First-principles data

When ZrSe2 (P-3m1, no. 164) is calculated with GFN1-xTB (tight binding) (remark: doubtful: it relaxed to a cell whose proportions differ from the given one's by over 8%), the lowest optical phonon frequency at Γ (imaginary shown as negative) is 130.2 cm⁻¹.

We ran MACE-MPA-0 (machine-learned potential) on Ag2Cu7Sn3 (P3m1) and found that its lowest optical phonon frequency at Γ (imaginary shown as negative) is -25.52 cm⁻¹.